LiVTe2 (space group P63/mmc) (+1% biaxial strain in the (0001) plane) was studied in DFT-LDA, where its wavenumber of the lowest-lying optical phonon at the Brillouin zone centre (negative if imaginary) equals 38.93 cm^-1.

ordered AlAs0.8Sb0.2 (space group #82) (uniaxially strained by -0.8% along [001]) was studied in DFT (PBEsol), where its wavenumber of the lowest-lying optical phonon at the Brillouin zone centre (negative if imaginary) equals 94.04 cm^-1, its average κL at 300 K equals 35.99 W/(m K), its in-plane (⊥ c) lattice thermal conductivity at 300 K equals 36.66 W/(m K), its lattice thermal conductivity in the c direction at 300 K equals 34.67 W/(m K) and its isotropic average of the lattice thermal conductivity tensor at 300 K in the absence of isotopic disorder equals 36.31 W/(m K).

Within PET-MAD-S 1.6 (machine-learned potential), LaYPdZn (space group #216) is found to have a wavenumber of the lowest-lying optical phonon at the Brillouin zone centre (negative if imaginary) of 54.63 cm^-1.

BaIn2 (space group #74) (under biaxial strain of +0.75% in the (001) plane) was studied in DFT (r2SCAN), where its wavenumber of the lowest-lying optical phonon at the Brillouin zone centre (negative if imaginary) equals 60.19 cm^-1.

KIrS2 (space group #160) (uniaxially strained by +1.5% along [0001]) was studied in PBEsol+SOC, where its wavenumber of the lowest-lying optical phonon at the Brillouin zone centre (negative if imaginary) equals 99.74 cm^-1.

purple plague (AuAl2) (space group Fm-3m) (-0.5% biaxial strain in the (111) plane) was studied in EAM (force field), where its wavenumber of the lowest-lying optical phonon at the Brillouin zone centre (negative if imaginary) equals 158.1 cm^-1.

K2AgAuTe2 (space group #187) was studied in hybrid DFT (HSE06), where its wavenumber of the lowest-lying optical phonon at the Brillouin zone centre (negative if imaginary) equals 30.56 cm^-1.

ScZrTi2P2 (space group #107) was studied in DFT (r2SCAN), where its wavenumber of the lowest-lying optical phonon at the Brillouin zone centre (negative if imaginary) equals 169.1 cm^-1.

GaAl7N4As4 (space group R3m) was studied in PET-OMAD-S (machine-learned potential), where its wavenumber of the lowest-lying optical phonon at the Brillouin zone centre (negative if imaginary) equals 17.34 cm^-1.

Hf2Pd3Ag (space group P4mm) (-0.5% uniaxial strain along [001]) was studied in hybrid DFT (HSE06), where its wavenumber of the lowest-lying optical phonon at the Brillouin zone centre (negative if imaginary) equals 77.00 cm^-1.

HgGaSTe (space group #164) was studied in DFT-LDA, where its wavenumber of the lowest-lying optical phonon at the Brillouin zone centre (negative if imaginary) equals 13.11 cm^-1.

Within PET-OMAD-S (machine-learned potential), AgCu (space group P4/mmm) is found to have a wavenumber of the lowest-lying optical phonon at the Brillouin zone centre (negative if imaginary) of 153.2 cm^-1.

Li2TeI6 (space group #148) was studied in PET-OMat-S+D3(BJ) (machine-learned potential), where its wavenumber of the lowest-lying optical phonon at the Brillouin zone centre (negative if imaginary) equals 54.62 cm^-1.

Within DFT (PBEsol), Rb2PoI6 (space group I4/m) is found to have a wavenumber of the lowest-lying optical phonon at the Brillouin zone centre (negative if imaginary) of 18.91 cm^-1, a direction-averaged optical dielectric constant of 5.572 and a long-wavelength refractive index n∞ averaged over polarisation directions of 2.361.

InAl6P6As (space group #160) was studied in hybrid DFT (HSE06), where its wavenumber of the lowest-lying optical phonon at the Brillouin zone centre (negative if imaginary) equals 44.21 cm^-1.

NaZnAsO4 (space group #82) (uniaxially strained by +2% along [100]) was studied in DFT (PBEsol), where its wavenumber of the lowest-lying optical phonon at the Brillouin zone centre (negative if imaginary) equals 104.1 cm^-1, its direction-averaged optical dielectric constant equals 2.968 and its long-wavelength refractive index n∞ averaged over polarisation directions equals 1.723.

La2AsTe (space group #160) was studied in SevenNet-0 (machine-learned potential), where its wavenumber of the lowest-lying optical phonon at the Brillouin zone centre (negative if imaginary) equals 73.89 cm^-1.

Within DFT (r2SCAN), Y3Ru2Au (space group P4/mmm) (+3% uniaxial strain along [100], other dimensions held) is found to have a wavenumber of the lowest-lying optical phonon at the Brillouin zone centre (negative if imaginary) of 56.15 cm^-1.

Within SevenNet-0 (machine-learned potential), KLiSO4 (space group #216) is found to have a wavenumber of the lowest-lying optical phonon at the Brillouin zone centre (negative if imaginary) of -116.1 cm^-1.

Within DFT (r2SCAN), ordered Hg0.5Cd0.5Se0.75Te0.25 (space group #6) (under biaxial strain of +0.75% in the (100) plane) is found to have a wavenumber of the lowest-lying optical phonon at the Brillouin zone centre (negative if imaginary) of 18.56 cm^-1.

Within DFT (r2SCAN), Cs3Au2Br (space group #71) (at 4 gigapascals) is found to have a wavenumber of the lowest-lying optical phonon at the Brillouin zone centre (negative if imaginary) of 11.43 cm^-1.

Within DFT (r2SCAN), B8 AlP is found to have a wavenumber of the lowest-lying optical phonon at the Brillouin zone centre (negative if imaginary) of 181.2 cm^-1.

Na2TeO4 (space group I-42m) was studied in DFT (PBEsol), where its wavenumber of the lowest-lying optical phonon at the Brillouin zone centre (negative if imaginary) equals 112.8 cm^-1, its direction-averaged optical dielectric constant equals 2.338, its long-wavelength refractive index n∞ averaged over polarisation directions equals 1.529 and its linear birefringence (e-ray index minus o-ray index) equals 0.018.

ordered In0.75Ga0.25Se0.75S0.25 (space group #8) (uniaxial [001] strain of +1.5%, laterally clamped) was studied in r2SCAN+D3(BJ), where its wavenumber of the lowest-lying optical phonon at the Brillouin zone centre (negative if imaginary) equals 44.39 cm^-1.